First-principles data

According to r2SCAN, URh2Li3S6 in C2/m has a volume of 17.1 Å^3/atom.

At the r2SCAN level, Cu2KSeS in I4mm shows a d_NN(Cu–S) of 2.33 Å, a d_NN(Cu–Se) of 2.46 Å and a d_NN(K–S) of 3.31 Å.

At the r2SCAN level, Ru2NdGe2 in I4/mmm shows an average net Bader charge per Nd atom of 1.64 e, an average net Bader charge per Ru atom of -0.61 e and an average net Bader charge per Ge atom of -0.21 e.

At the r2SCAN level, AlGa2ZnLa in I-4m2 shows an elastic constant C11 of 139 GPa, an elastic constant C12 of 37.6 GPa, an elastic constant C13 of 55.6 GPa, an elastic constant C33 of 136 GPa, an elastic constant C44 of 44.9 GPa and an elastic constant C66 of 53.2 GPa.

According to r2SCAN, Au4HfSc3 in R-3m has a Drude plasma frequency of 4.63 eV, a square root of the mean-square Fermi velocity of 4.73 ×10⁵ m/s, a ρ·λ of 11.7 ×10⁻¹⁶ Ω m², a minimum plasma frequency of 4.52 eV, a maximum plasma energy ħω_p of 4.68 eV and a ρλ along the most favorable axis of 11.6 ×10⁻¹⁶ Ω m².

According to r2SCAN, GaZr in I4_1/amd has a CIELAB lightness of 72, a CIE 1976 a* coordinate of -1, a b* value of 0.00 and a CIELAB chroma C* of 1.

According to r2SCAN, Mn5B2P in I4/mcm has a shortest B–B bond length of 1.85 Å, a d_NN(Mn–B) of 2.17 Å and a d_NN(Mn–P) of 2.36 Å.

At the r²SCAN+rVV10 level, SnInRbCl6 in P312 shows a splitting of the top two valence bands of 1.46 eV.

At the r2SCAN level, Co5Sr2B4 in Fmmm shows a mean-field estimate of the ordering temperature of 11 K, a Weiss temperature of -16 K and a total magnon bandwidth W_mag of 71 meV.

According to r2SCAN, Hf2AgTeO8 in Cmmm (remark: elastically unstable) has a calculated density of 8.08 g/cm³.

At the r2SCAN level, GdC2 in I4/mmm shows a principal EFG component V_zz at the Gd site of -24.0 ×10²¹ V/m², a gadolinium electric field gradient (EFG) asymmetry parameter of 0.00, a modulus of the gadolinium nuclear quadrupole coupling e²Qq/h of 738 MHz, a highest Gd NQR frequency of 369 MHz, a principal EFG component V_zz at the C site of -6.00 ×10²¹ V/m² and a carbon electric field gradient (EFG) asymmetry parameter of 0.00.

At the r2SCAN level, Al2CuZr2 in C2/m shows an elastic constant C46 of -2.8 GPa.

According to r2SCAN, MnSiB in P2_1/m has a shortest B–B bond length of 1.80 Å, a d_NN(Si–B) of 2.08 Å and a d_NN(Mn–B) of 2.10 Å.

According to r²SCAN+rVV10, Bi4RhNiBa2 in Amm2 has a Ba 5d partial density of states at the Fermi level per eV per Ba atom of 0.25, a Ni 3d partial density of states at the Fermi level per eV per Ni atom of 0.58, a Rh 4d partial density of states at the Fermi level per eV per Rh atom of 0.51, a Bi 6s partial density of states at the Fermi level per eV per Bi atom of 0.028 and a Bi 6p partial density of states at the Fermi level per eV per Bi atom of 0.34.

According to r²SCAN+rVV10 shifted to the HSE06 gap, ULa2Rb2Se6 in C2/m has a refractive index at 589 nm normal to the ab plane of 2.06, a refractive index at 589 nm for light polarized at 21° to a of 2.25 and a RI at 589 nm (vibration direction 21° from b) of 2.25.

At the r2SCAN level, Sn4Pd3TiLa2 in P-4m2 shows a ρλ figure of merit along the worst transport axis of 79.4 ×10⁻¹⁶ Ω m².

At the r2SCAN level, Fe5Ga3Ge2 in Cmcm shows a N(E_F) of 0.36 per eV per atom.

According to r²SCAN+rVV10, the 121Sb Mössbauer spectrum of YSbSe3 in R-3 has a Sb isomer shift δ (vs. InSb) of -8.06 mm/s, a signed quadrupole coupling constant (QCC) of Sb of 0.33 mm/s, a principal EFG component V_zz at the Sb site of -0.76 ×10²¹ V/m² and an antimony electric field gradient (EFG) asymmetry parameter of 0.00.

According to HSE06, USc3K4S8 in R-3m has a theoretical energy band gap of 0.46 eV.

According to r2SCAN, AuRhS2 in P2/c has an energy above hull (E_hull) of 59 meV/atom, a cohesion energy of 4.14 eV per atom, a calculated density of 8.17 g/cm³ and a formation energy per atom including spin-orbit coupling of -0.438 eV per atom.

According to r²SCAN+rVV10, La4ScTe5 in I4/mmm has a reflectance at 450 nm of 21 %, a reflectance at 550 nm of 17 %, a reflectance at 633 nm of 18 % and a reflectance at 650 nm of 19 %.

At the r2SCAN level, Gd2ZnPo2O14S2 in P-1 shows an E(VB) − E(VB−1) in the spin channel of the valence-band maximum of 0.62 eV.

According to r²SCAN+rVV10 shifted to the HSE06 gap, CH3NH3SnBr3 in Pm has a refractive index at 589 nm nearly normal to the ab plane of 2.36, a refractive index at 589 nm for light polarized at 5° to a of 2.65 and a real part of the refractive index for E ∥ b at 589 nm of 2.68.

At the r²SCAN+rVV10 level, C10H14N8O2 in P-1 shows a number of 2p electrons per nitrogen atom in filled states of 3.5 and an occupied N 2p band center relative to the valence band maximum of -4.85 eV.

According to r²SCAN+rVV10, La3Se5 in P6_3/mcm has a λ_dip (reflectance) of 710 nm and a R_min at the reflectivity dip of 19 %.

At the r2SCAN level, Pd5Sb2Se2 in C2/m shows a volume of 20.0 Å^3/atom.

According to r2SCAN, Y3Ir2PdSn3 in P-62m has an average interband ε₂ between 800 and 2500 nm of 24.

At the r2SCAN level, InPt2Ti2 in P4/mbm shows a density of states at the Fermi level with spin-orbit coupling of 0.66 per eV per atom.

According to r²SCAN+rVV10, In5HgBr6 in C2/m has an energy above hull (E_hull) of 93 meV/atom, a cohesion energy of 2.54 eV per atom, a calculated density of 5.44 g/cm³ and a formation energy per atom including spin-orbit coupling of -0.620 eV per atom.

According to r²SCAN+rVV10, Cd3AgCl8 in C2/m has an average net Bader charge per Ag atom of 0.85 e, an average net Bader charge per Cd atom of 1.21 e and an average net Bader charge per Cl atom of -0.56 e.

At the r2SCAN level, InCu3Ni2 in P6/mmm shows a mean Ni Bader volume of 12.3 Å3, a mean Cu Bader volume of 12.4 Å3 and a mean In Bader volume of 17.5 Å3.

At the r2SCAN level, AuCo2Sc5 in I4/mcm shows a bandwidth of hyperbolic dispersion of 0.00 eV and an average interband ε₂ between 800 and 2500 nm of 46.